Computed values

crystal	case	method	remark	E(q) − [E(q+1) + E(q−1)]/2 (positive means charge state q is never stable) [eV]
a-InGaZnO4	O vacancy (charge +1; the missing O was bonded to 2 Ga and 1 Zn; nearest metals Ga at 1.7 Å, Zn at 1.9 Å, In at 2.8 Å, Ga at 2.8 Å and In at 3.4 Å)	HSE06	not checked against measurements; a learned potential made the glass	1.11